CdS (space group F-43m), tensile loading in the [100] direction, uniaxial stress state
functional: r²SCAN
lowest normal-mode frequency of a small supercell at tensile strain ε = 20% (centre-of-mass translations omitted, negative for an unstable mode): 1.01 THz

ZrO2 (space group P42/nmc), tetragonal polymorph, stretched along [100] under uniaxial stress
functional: r²SCAN
remark: past the first instability in r2SCAN
lowest normal-mode frequency of a small supercell at tensile strain ε = 2.5% (centre-of-mass translations omitted, negative for an unstable mode): -1.35 THz
lowest normal-mode frequency of a small supercell at tensile strain ε = 5% (centre-of-mass translations omitted, negative for an unstable mode): -3.51 THz
lowest normal-mode frequency of a small supercell at tensile strain ε = 10% (centre-of-mass translations omitted, negative for an unstable mode): -5.22 THz
lowest normal-mode frequency of a small supercell at tensile strain ε = 17.5% (centre-of-mass translations omitted, negative for an unstable mode): -4.55 THz
lowest normal-mode frequency of a small supercell at tensile strain ε = 27.5% (centre-of-mass translations omitted, negative for an unstable mode): -6.93 THz

HfO2 (space group Pca21), polar orthorhombic structure with a > c > b, pulled along [001], all other stress components relaxed to zero
functional: r²SCAN
lowest normal-mode frequency of a small supercell at tensile strain ε = 8.8% (centre-of-mass translations omitted, negative for an unstable mode): 2.53 THz

BaF2 (space group Fm-3m), fluorite-type structure, in shear on (001) along [100], other stresses relaxed
functional: r²SCAN
remark: past the first instability in r2SCAN
minimum phonon frequency over q-points commensurate with a small supercell at a shear strain of 31.5% (excluding acoustic modes at Γ, imaginary given as negative): -0.95 THz
minimum phonon frequency over q-points commensurate with a small supercell at a shear strain of 35% (excluding acoustic modes at Γ, imaginary given as negative): -1.53 THz

HfN (space group Fm-3m), tensile loading in the [110] direction, uniaxial stress state
functional: r²SCAN
lowest normal-mode frequency of a small supercell at tensile strain ε = 15% (centre-of-mass translations omitted, negative for an unstable mode): 1.77 THz

Pd (space group Fm-3m), tensile loading in the [111] direction, uniaxial stress state
functional: r²SCAN
remark: a lower, probably false magnetic state was set aside
lowest normal-mode frequency of a small supercell at tensile strain ε = 5% (centre-of-mass translations omitted, negative for an unstable mode): 2.41 THz
lowest normal-mode frequency of a small supercell at tensile strain ε = 7.5% (centre-of-mass translations omitted, negative for an unstable mode): 2.08 THz

Co (space group P63/mmc), in biaxial tension in (10-10), equal strains in the plane, free along its normal
functional: PBEsol
minimum phonon frequency over q-points commensurate with a small supercell at a biaxial strain of 6% (excluding acoustic modes at Γ, imaginary given as negative): 1.90 THz

TiAl3 (space group I4/mmm), tI8 D0₂₂, stretched along [110] under uniaxial stress
functional: r²SCAN
remark: run without spin, though a magnetic state lies lower at the highest stress
lowest normal-mode frequency of a small supercell at tensile strain ε = 15% (centre-of-mass translations omitted, negative for an unstable mode): 1.09 THz

BeSe (space group F-43m), in tension along [111], other stresses relaxed
functional: r²SCAN
lowest normal-mode frequency of a small supercell at tensile strain ε = 12.5% (centre-of-mass translations omitted, negative for an unstable mode): 3.09 THz

ZnSe (space group F-43m), in tension along [110], other stresses relaxed
functional: r²SCAN
lowest normal-mode frequency of a small supercell at tensile strain ε = 22.5% (centre-of-mass translations omitted, negative for an unstable mode): 0.30 THz

CoAl (space group Pm-3m), in compression along [111], other stresses relaxed
functional: r²SCAN
lowest normal-mode frequency of a small supercell at 12% compression strain (center-of-mass translations omitted, negative for an unstable mode): 4.99 THz

Ru (space group Fm-3m), (111)[1-10] shear loading, all other σ_ij = 0
functional: r²SCAN
remark: past the first instability in r2SCAN
minimum phonon frequency over q-points commensurate with a small supercell at a shear strain of 10.5% (excluding acoustic modes at Γ, imaginary given as negative): -1.51 THz
minimum phonon frequency over q-points commensurate with a small supercell at a shear strain of 14% (excluding acoustic modes at Γ, imaginary given as negative): -2.86 THz
minimum phonon frequency over q-points commensurate with a small supercell at a shear strain of 21% (excluding acoustic modes at Γ, imaginary given as negative): -5.07 THz

Ge (space group P63/mmc), hexagonal-diamond structure, in tension along [0001], other stresses relaxed
functional: r²SCAN
lowest normal-mode frequency of a small supercell at tensile strain ε = 15% (centre-of-mass translations omitted, negative for an unstable mode): 1.56 THz

ZrN (space group Fm-3m), under [100] uniaxial compressive stress
functional: r²SCAN
remark: past the first instability in r2SCAN
lowest normal-mode frequency of a small supercell at 14% compression strain (center-of-mass translations omitted, negative for an unstable mode): -6.05 THz
lowest normal-mode frequency of a small supercell at 22% compression strain (center-of-mass translations omitted, negative for an unstable mode): -27.65 THz

CdTe (space group F-43m), tensile loading in the [100] direction, uniaxial stress state
functional: r²SCAN
remark: past the first instability in r2SCAN
lowest normal-mode frequency of a small supercell at tensile strain ε = 30% (centre-of-mass translations omitted, negative for an unstable mode): 0.72 THz

ZnTe (space group F-43m), in shear on (111) along [11-2], other stresses relaxed
functional: r²SCAN
minimum phonon frequency over q-points commensurate with a small supercell at a shear strain of 52.5% (excluding acoustic modes at Γ, imaginary given as negative): 0.85 THz

W (space group Pm-3n), A15-type, [110] tensile loading, transverse and shear stresses relaxed
functional: r²SCAN
lowest normal-mode frequency of a small supercell at tensile strain ε = 10% (centre-of-mass translations omitted, negative for an unstable mode): 2.19 THz
lowest normal-mode frequency of a small supercell at tensile strain ε = 15% (centre-of-mass translations omitted, negative for an unstable mode): 1.00 THz

Al3Sc (space group Pm-3m), Cu3Au-type (L1_2) structure, compressive loading along [111], other stress components fully relaxed
functional: r²SCAN
lowest normal-mode frequency of a small supercell at 12% compression strain (center-of-mass translations omitted, negative for an unstable mode): 3.39 THz

InAs (space group F-43m), (111)[1-10] shear loading, all other σ_ij = 0
functional: r²SCAN
minimum phonon frequency over q-points commensurate with a small supercell at a shear strain of 28% (excluding acoustic modes at Γ, imaginary given as negative): 0.88 THz

NiAl (space group Pm-3m), under a constant hydrostatic tension of 2 GPa, in shear on (110) along [001], other stresses relaxed, stress and strain counted from the hydrostatic state
functional: r²SCAN
minimum phonon frequency over q-points commensurate with a small supercell at a shear strain of 14% (excluding acoustic modes at Γ, imaginary given as negative): 2.06 THz
minimum phonon frequency over q-points commensurate with a small supercell at a shear strain of 17.5% (excluding acoustic modes at Γ, imaginary given as negative): 1.21 THz